According to r²SCAN+rVV10, Ir_4/TiN(100) (clean surface) (unreacted with the surface) (remark: this method missed its lab check) has an energy of the heaped or upright form less the flat-lying form of -0.96 eV.